adsorbed cyclo[C(CH(CH)(CH₂))CCHC(CH₃)(O)CCH] on the Ru(101̄5) surface
functional: rev-vdW-DF2
shortest bond from adsorbate C to surface Ru: 2.05 Å
shortest bond from adsorbate O to surface Ru: 2.05 Å
longest C-C bond length within the adsorbate: 1.56 Å
C-O bond length within the adsorbate: 1.45 Å